First-principles data

MgScGaSnN4 (space group Pm, #6) (+3.6% (100) biaxial strain, out-of-plane dimension fixed) was studied in DFT-PBE, where its computed minimum vertical band gap equals 0.873 eV. Within DFT-HSE06, an ultrathin sheet of HfZrS4 is found to have a computed minimum vertical band gap of 1.910 eV.